First-principles data

Q: What does HSE06@PBE give for CdZnSeTe [No. 156] (constrained to the MgZnSeTe lattice)?
A: The theoretical VBM–CBM gap is 1.68 eV.

Task: estimate the PBE result for FeCoPdCu [No. 47] (-1.5% (001) biaxial strain).
Answer: theoretical VBM–CBM gap 0.00 eV

Task: estimate the PBE result for TiVMoC₂ [No. 160].
Answer: theoretical VBM–CBM gap 0.00 eV

Q: What does LDA give for HfTi3C3N [R3m] (-1.5% biaxial strain in the (0001) plane)?
A: The theoretical VBM–CBM gap is 0.00 eV.